Computed values

According to r²SCAN+rVV10, CsSe2 (space group C2/c) has a V_zz at the Cs nucleus of 2.48 ×10²¹ V/m², a Cs-site field-gradient asymmetry parameter of 0.27, a magnitude of the Cs quadrupole coupling constant of 0.205 MHz, a highest nuclear quadrupole resonance frequency of cesium of 0.044 MHz, a V_zz at the Se nucleus of 48.2 ×10²¹ V/m² and a Se-site field-gradient asymmetry parameter of 0.80.
At the r2SCAN level, CaAuCd (space group Pnma) shows a V_zz at the Ca nucleus of 1.28 ×10²¹ V/m², a Ca-site field-gradient asymmetry parameter of 0.24, a magnitude of the Ca quadrupole coupling constant of 1.26 MHz, a highest nuclear quadrupole resonance frequency of calcium of 0.269 MHz, a V_zz at the Cd nucleus of -5.86 ×10²¹ V/m² and a Cd-site field-gradient asymmetry parameter of 0.05.
At the r2SCAN level, CaZn6Ge2 (space group P4/mmm) shows a V_zz at the Ca nucleus of 0.97 ×10²¹ V/m², a Ca-site field-gradient asymmetry parameter of 0.00, a magnitude of the Ca quadrupole coupling constant of 0.959 MHz, a highest nuclear quadrupole resonance frequency of calcium of 0.205 MHz, a V_zz at the Ge nucleus of 9.67 ×10²¹ V/m² and a Ge-site field-gradient asymmetry parameter of 0.00.
At the r²SCAN+rVV10 level, Cu2 Te4 W1 (space group I-42m, tetragonal) shows a V_zz at the Cu nucleus of -1.64 ×10²¹ V/m², a Cu-site field-gradient asymmetry parameter of 0.98, a magnitude of the Cu quadrupole coupling constant of 8.71 MHz, a highest nuclear quadrupole resonance frequency of copper of 5.00 MHz, a V_zz at the W nucleus of 0.99 ×10²¹ V/m² and a W-site field-gradient asymmetry parameter of 0.00.
According to r2SCAN, Ag1 Cr1 F1 O3 (space group C2/m, monoclinic) has a V_zz at the Ag nucleus of -5.85 ×10²¹ V/m², an Ag-site field-gradient asymmetry parameter of 0.62, a V_zz at the Cr nucleus of 4.26 ×10²¹ V/m², a Cr-site field-gradient asymmetry parameter of 0.14, a magnitude of the Cr quadrupole coupling constant of 15.5 MHz and a highest nuclear quadrupole resonance frequency of chromium of 7.75 MHz.
According to r2SCAN, C1 S5 Y6 (space group C2/m, monoclinic) has a V_zz at the C nucleus of 0.03 ×10²¹ V/m².
At the r2SCAN level, V2MoRu3 (space group P4/mmm) shows a V_zz at the V nucleus of 1.40 ×10²¹ V/m², a V-site field-gradient asymmetry parameter of 0.00, a magnitude of the V quadrupole coupling constant of 1.76 MHz and a highest nuclear quadrupole resonance frequency of vanadium of 0.378 MHz.
According to r2SCAN, KLiSO4 (space group P31c) has a V_zz at the K nucleus of -1.50 ×10²¹ V/m², a K-site field-gradient asymmetry parameter of 0.01, a magnitude of the K quadrupole coupling constant of 2.19 MHz, a highest nuclear quadrupole resonance frequency of potassium of 1.09 MHz, a V_zz at the Li nucleus of 0.053 ×10²¹ V/m² and a Li-site field-gradient asymmetry parameter of 0.00.
According to r²SCAN+rVV10, Rb2SnAs2 (space group Ibam) has a V_zz at the As nucleus of -20.9 ×10²¹ V/m², an As-site field-gradient asymmetry parameter of 0.59, a magnitude of the As quadrupole coupling constant of 157 MHz and a highest nuclear quadrupole resonance frequency of arsenic of 83.1 MHz.
At the r2SCAN level, Al2 Th1 (space group P6/mmm, hexagonal) shows a V_zz at the Th nucleus of 0.55 ×10²¹ V/m², a Th-site field-gradient asymmetry parameter of 0.00, a magnitude of the Th quadrupole coupling constant of 41.5 MHz, a highest nuclear quadrupole resonance frequency of thorium of 12.5 MHz, a V_zz at the Al nucleus of 0.16 ×10²¹ V/m² and an Al-site field-gradient asymmetry parameter of 0.00.
According to r2SCAN, SrSc2O4 (space group Cmcm) has a V_zz at the Sr nucleus of -4.56 ×10²¹ V/m², a Sr-site field-gradient asymmetry parameter of 0.80, a magnitude of the Sr quadrupole coupling constant of 33.6 MHz, a highest nuclear quadrupole resonance frequency of strontium of 5.30 MHz, a V_zz at the Sc nucleus of -3.77 ×10²¹ V/m² and a Sc-site field-gradient asymmetry parameter of 0.71.
According to r²SCAN+U+rVV10, Rb2WCl6 (space group C2/m) has a V_zz at the Rb nucleus of 0.61 ×10²¹ V/m², a Rb-site field-gradient asymmetry parameter of 0.13, a magnitude of the Rb quadrupole coupling constant of 1.96 MHz, a highest nuclear quadrupole resonance frequency of rubidium of 0.985 MHz, a V_zz at the W nucleus of 29.9 ×10²¹ V/m² and a W-site field-gradient asymmetry parameter of 0.46.
At the r2SCAN level, La1 N1 O1 Sr1 (space group Pbcm, orthorhombic) shows a V_zz at the Sr nucleus of 1.44 ×10²¹ V/m², a Sr-site field-gradient asymmetry parameter of 0.39, a magnitude of the Sr quadrupole coupling constant of 10.6 MHz, a highest nuclear quadrupole resonance frequency of strontium of 1.75 MHz, a V_zz at the La nucleus of -5.96 ×10²¹ V/m² and a La-site field-gradient asymmetry parameter of 0.29.
According to r2SCAN, As2 Ni4 Sr1 (space group R-3m, rhombohedral) has a V_zz at the Sr nucleus of -2.93 ×10²¹ V/m², a Sr-site field-gradient asymmetry parameter of 0.00, a magnitude of the Sr quadrupole coupling constant of 21.6 MHz, a highest nuclear quadrupole resonance frequency of strontium of 3.60 MHz, a V_zz at the As nucleus of -6.97 ×10²¹ V/m² and an As-site field-gradient asymmetry parameter of 0.00.
According to r2SCAN, Mg6 Sr1 Zn6 (space group Immm, orthorhombic) has a V_zz at the Sr nucleus of -0.70 ×10²¹ V/m², a Sr-site field-gradient asymmetry parameter of 0.90, a magnitude of the Sr quadrupole coupling constant of 5.15 MHz and a highest nuclear quadrupole resonance frequency of strontium of 0.799 MHz.
At the r²SCAN+U level, Fe1 Ge1 La2 O6 (space group P-1, triclinic) shows a V_zz at the La nucleus of 9.63 ×10²¹ V/m², a La-site field-gradient asymmetry parameter of 0.76, a magnitude of the La quadrupole coupling constant of 48.0 MHz, a highest nuclear quadrupole resonance frequency of lanthanum of 9.65 MHz, a V_zz at the Fe nucleus of 15.7 ×10²¹ V/m² and a Fe-site field-gradient asymmetry parameter of 0.32.
According to r²SCAN+rVV10, C16H14INO (space group P21, monoclinic) has a V_zz at the O nucleus of 16.9 ×10²¹ V/m², an O-site field-gradient asymmetry parameter of 0.94, a magnitude of the O quadrupole coupling constant of 10.5 MHz, a highest nuclear quadrupole resonance frequency of oxygen of 2.79 MHz, a V_zz at the N nucleus of -8.92 ×10²¹ V/m² and a N-site field-gradient asymmetry parameter of 0.24.
At the r2SCAN level, tricalcium magnesium disilicate (space group C2/c, monoclinic) shows a V_zz at the Mg nucleus of -0.75 ×10²¹ V/m², a Mg-site field-gradient asymmetry parameter of 0.71, a magnitude of the Mg quadrupole coupling constant of 3.62 MHz, a highest nuclear quadrupole resonance frequency of magnesium of 1.00 MHz, a V_zz at the Si nucleus of -2.30 ×10²¹ V/m² and a Si-site field-gradient asymmetry parameter of 0.64.
At the r²SCAN+U level, ZnMoF5 (space group P21/c) shows a V_zz at the Zn nucleus of 6.75 ×10²¹ V/m², a Zn-site field-gradient asymmetry parameter of 0.80, a magnitude of the Zn quadrupole coupling constant of 19.9 MHz, a highest nuclear quadrupole resonance frequency of zinc of 5.45 MHz, a V_zz at the Mo nucleus of 4.73 ×10²¹ V/m² and a Mo-site field-gradient asymmetry parameter of 0.43.
According to r2SCAN, Li1 Na2 P1 (space group P63/mmc, hexagonal) has a V_zz at the Na nucleus of -0.40 ×10²¹ V/m², a Na-site field-gradient asymmetry parameter of 0.00, a magnitude of the Na quadrupole coupling constant of 1.02 MHz, a highest nuclear quadrupole resonance frequency of sodium of 0.508 MHz, a V_zz at the Li nucleus of 0.31 ×10²¹ V/m² and a Li-site field-gradient asymmetry parameter of 0.00.
According to r2SCAN, Ba4 O1 Zn1 (space group Cmcm, orthorhombic) has a V_zz at the Zn nucleus of 4.95 ×10²¹ V/m², a Zn-site field-gradient asymmetry parameter of 0.94, a magnitude of the Zn quadrupole coupling constant of 14.6 MHz, a highest nuclear quadrupole resonance frequency of zinc of 3.90 MHz, a V_zz at the O nucleus of 0.39 ×10²¹ V/m² and an O-site field-gradient asymmetry parameter of 0.71.
According to r²SCAN+rVV10, Ag1 Rb1 Se2 Zn1 (space group Cmme, orthorhombic) has a V_zz at the Zn nucleus of 1.41 ×10²¹ V/m², a Zn-site field-gradient asymmetry parameter of 0.87, a magnitude of the Zn quadrupole coupling constant of 4.17 MHz, a highest nuclear quadrupole resonance frequency of zinc of 1.13 MHz, a V_zz at the Se nucleus of 6.25 ×10²¹ V/m² and a Se-site field-gradient asymmetry parameter of 0.71.
According to r2SCAN, SrCd2Ge2 (space group I4/mmm) has a V_zz at the Sr nucleus of 1.92 ×10²¹ V/m², a Sr-site field-gradient asymmetry parameter of 0.00, a magnitude of the Sr quadrupole coupling constant of 14.1 MHz, a highest nuclear quadrupole resonance frequency of strontium of 2.35 MHz, a V_zz at the Cd nucleus of -3.89 ×10²¹ V/m² and a Cd-site field-gradient asymmetry parameter of 0.00.
According to r2SCAN, alpha-Pb3V2O8 (space group C2) has a V_zz at the V nucleus of 2.46 ×10²¹ V/m², a V-site field-gradient asymmetry parameter of 0.39, a magnitude of the V quadrupole coupling constant of 3.10 MHz and a highest nuclear quadrupole resonance frequency of vanadium of 0.654 MHz.
According to r²SCAN+U, Ba1 Cr2 O8 Y1 (space group C2, monoclinic) has a V_zz at the Y nucleus of -9.39 ×10²¹ V/m² and an Y-site field-gradient asymmetry parameter of 0.16.
At the r2SCAN level, Co3 Ni4 Rh2 (space group C2/m, monoclinic) shows a V_zz at the Rh nucleus of -1.57 ×10²¹ V/m² and a Rh-site field-gradient asymmetry parameter of 0.48.
At the r2SCAN level, Zr6ZnIn (space group P4/mmm) shows a V_zz at the Zn nucleus of -0.25 ×10²¹ V/m², a Zn-site field-gradient asymmetry parameter of 0.00, a magnitude of the Zn quadrupole coupling constant of 0.730 MHz, a highest nuclear quadrupole resonance frequency of zinc of 0.219 MHz, a V_zz at the In nucleus of 0.59 ×10²¹ V/m² and an In-site field-gradient asymmetry parameter of 0.00.
At the r²SCAN+rVV10 level, Ba2InBiO (space group P21/m) shows a V_zz at the In nucleus of -11.0 ×10²¹ V/m², an In-site field-gradient asymmetry parameter of 0.35, a magnitude of the In quadrupole coupling constant of 205 MHz, a highest nuclear quadrupole resonance frequency of indium of 33.9 MHz, a V_zz at the Bi nucleus of -37.6 ×10²¹ V/m² and a Bi-site field-gradient asymmetry parameter of 0.03.
According to r2SCAN, Ac2 N2 Te1 (space group C2/c, monoclinic) has a V_zz at the Te nucleus of 8.85 ×10²¹ V/m² and a Te-site field-gradient asymmetry parameter of 0.81.
At the r²SCAN+rVV10 level, Ag1 Se6 Sn3 (space group R3, rhombohedral) shows a V_zz at the Ag nucleus of 15.7 ×10²¹ V/m² and an Ag-site field-gradient asymmetry parameter of 0.00.
According to r²SCAN+rVV10, K2LiLaBr6 (space group P21/c) has a V_zz at the K nucleus of -0.73 ×10²¹ V/m², a K-site field-gradient asymmetry parameter of 0.32, a magnitude of the K quadrupole coupling constant of 1.06 MHz, a highest nuclear quadrupole resonance frequency of potassium of 0.541 MHz, a V_zz at the Li nucleus of -0.017 ×10²¹ V/m² and a Li-site field-gradient asymmetry parameter of 0.99.
At the r2SCAN level, Bi1 Mg2 Pt9 (space group P4/mmm, tetragonal) shows a V_zz at the Mg nucleus of -0.12 ×10²¹ V/m², a Mg-site field-gradient asymmetry parameter of 0.00, a magnitude of the Mg quadrupole coupling constant of 0.567 MHz, a highest nuclear quadrupole resonance frequency of magnesium of 0.170 MHz, a V_zz at the Bi nucleus of 19.9 ×10²¹ V/m² and a Bi-site field-gradient asymmetry parameter of 0.00.